Calculated properties

Formula, Symmetry, Case, Method, Remark, Result
"bilayer-stepped 4H-SiC(000-1), otherwise H-saturated", -, "reaction BH3(g) → BH2* + H* (dissociative adsorption; BH2 goes to the C atom and H to the Si atom) at an atom of a step's edge and a top atom bonded to it (bare Si and bare C), in-plane supercell area 2.62 nm²", HSE06-D3(BJ)//r2SCAN+rVV10, not checked against measurements, adsorption energy before reaction (negative if bound) -2.18 eV; reaction energy (from the separated reactants to the product) -3.44 eV
"SiO2(101) (α-cristobalite, 4.9 F/nm²)", -, "etch step (*O)SiF3 + CHF3(g) → *OCHF2 + SiF4(g) (CHF3 breaking the last Si-O back bond; once the site has reacted with 2 HF), A_cell = 1.63 nm²", HSE06-D3(BJ)//r2SCAN+rVV10 with a CCSD(T) cluster correction, not checked against measurements, "adsorption energy before reaction (negative if bound) -0.16 eV; reaction energy (from the separated reactants to the separated products) 0.00 eV; reaction energy (from the separated reactants to the adsorbed products, before desorption) -0.22 eV; desorption energy of the gaseous product 0.23 eV"
dissociation of adsorbed AlCl2F into adsorbed AlClF and an adsorbed Cl atom on Al-terminated γ-TiAl(110), -, -, rev-vdW-DF2, this method missed its lab check, activation barrier from the adsorbed reactant 0.32 eV; energy of the transition state relative to the gas-phase reactant -1.79 eV
N-terminated ε-TaN(10-11) covered with atomic carbon, -, slab cell with a surface area of 1.12 nm², r2SCAN+rVV10//rev-vdW-DF2, not checked against measurements; the surface itself rearranges, "mean formation energy per adsorbate (8.9 per nm², against CH4(g) and H2(g)) 2.98 eV; mean formation energy per adsorbate (9.8 per nm², against CH4(g) and H2(g)) 3.03 eV; mean formation energy per adsorbate (10.7 per nm², against CH4(g) and H2(g)) 3.11 eV; mean formation energy per adsorbate (11.6 per nm², against CH4(g) and H2(g)) 3.27 eV"
cubic LiCu2Ge, "Fm-3m, no. 225", "(110) single crystal, transport along [1-10], fully diffuse surface scattering (p = 0)", r2SCAN + a Boltzmann size-effect model, not checked against measurements; its bulk resistivity comes from a calculation that missed its lab check, square-wire resistivity at 295 K (5 nm wide) 26.3 μΩ cm; square-wire resistivity at 295 K (10 nm wide) 16.6 μΩ cm; square-wire resistivity at 295 K (20 nm wide) 11.6 μΩ cm
(001)-oriented rock-salt MgO/CaO superlattice, -, "period: 1 + 1 cation planes, stress: zero, space group: P4/mmm", r2SCAN+rVV10, not checked against measurements, effective coordination number of Ca 6; largest displacement of Ca from its ideal site 0.00 Å; largest displacement of O from its ideal site 0.00 Å
reaction Ru(acac)2(CO)2* + H* → Ru(acac)(CO)2* + Hacac* on Ru(10-15), -, "Hacac: acetylacetone (enol), acac: acetylacetonate", r2SCAN+rVV10//rev-vdW-DF2, this method puts whole depositions too far uphill, reaction energy (each species adsorbed separately) -2.18 eV
monolayer WSe2 with an adsorbed Sb_6 cluster, -, most stable flat-lying geometry, r2SCAN+rVV10, the flat form isn't level, shortest Sb-Sb distance within the cluster 2.66 Å; shortest distance to a surface Se atom 3.44 Å; net Bader charge on the cluster 0.11 e; net Hirshfeld spin moment on the cluster 0.2 μB; adhesion energy against the free cluster frozen in this shape (positive if bound) 1.06 eV